the aqueous oxidation of the Ge-Si bond of Ge(SiH3)(OH)F-SiH3 (a cluster model of SiGe) by H2O2, 3 further explicit waters, etchant at 1 mol/L, multistep oxidation
functional: ωB97M-V/C-PCM//B3LYP-D4
remark: this method missed its lab check; the change with temperature is unreliable; rough, as its top isn't a saddle; ωB97M-V's barriers for Ge and SiGe are far above those from measured etch rates
log10 k (Eyring, per bond, k in s⁻¹, 80 °C, 1 M etchant): -0.8